Task: estimate the optB88-vdW//rev-vdW-DF2 result for OH adsorbed on the Ir(211) surface precovered with 9.1 × 10^14 CO/cm² (simulation cell of 1.09 nm² in the surface plane) (remark: the same calculation in rev-vdW-DF2 missed its lab check on clean surfaces).
Answer: ΔE$_{f}$ [H$_{2}$O(g)/H$_{2}$(g) reference] 0.32 eV and ΔΔE_ads vs. clean surface (positive = weaker binding) 1.03 eV